DFT results

Ti₉In₃O₂ (space group C2/m), (001) face
functional: r²SCAN
adsorption energy of F by r2SCAN: -2.93 eV

Sc₁₅Zr₂₁B₄C₃₆ (space group Cm), slab: large
functional: r²SCAN
remark: −2.38 eV and −2.34 eV on other faces
adsorption energy of F by r2SCAN: -0.50 eV

Zr14Nb3C16O2 (space group P-3m1), (0001) surface, slab: large
functional: r²SCAN
adsorption energy of F by r2SCAN: 0.73 eV

Mo₂Pd (space group P-1), (010) face, slab: large
functional: r²SCAN
adsorption energy of F by r2SCAN: -2.25 eV

Cr₅Al₈ (space group I4/m), (231) face, slab: large
functional: r²SCAN
adsorption energy of F by r2SCAN: -1.40 eV

Fe₈AuAl (space group R3m), (0001) face
functional: r²SCAN
adsorption energy of F by r2SCAN: -1.38 eV

Cu7Sb2Te2 (space group P4mm), (001) surface, slab: large
functional: r²SCAN
adsorption energy of F by r2SCAN: 0.15 eV

Zr₃C₂O₂ (space group R-3m), (01-18) face, slab: large
functional: r²SCAN
adsorption energy of F by r2SCAN: -1.13 eV

Au₂NiAl (space group P4mm), (001) face
functional: r²SCAN
adsorption energy of F by r2SCAN: 0.47 eV

Ru₄Al₃ (space group R-3), (41-50) face, slab: large
functional: r²SCAN
adsorption energy of F by r2SCAN: -0.95 eV

Ti₆Mo₉CuZnGe₄C₁₂ (space group P3), (0001) face, slab: large
functional: r²SCAN
adsorption energy of F by r2SCAN: -0.72 eV

Zr₆Ta₅C₁₀O₂ (space group P-3m1), (0001) face, slab: large
functional: r²SCAN
adsorption energy of F by r2SCAN: -0.19 eV

FeTiN₂ (space group R-3m), (10-14) face, slab: large
functional: r²SCAN
adsorption energy of F by r2SCAN: -1.18 eV

Zr₁₂Au₄C₉Bi₆ (space group P31m), (0001) face
functional: r²SCAN
adsorption energy of F by r2SCAN: 0.10 eV

Ti2CuHg (space group P4/nmm), (100) surface, slab: large
functional: r²SCAN
adsorption energy of F by r2SCAN: -3.01 eV

Pd₂AuAl (space group P4/mbm), (201) face
functional: r²SCAN
adsorption energy of F by r2SCAN: -1.10 eV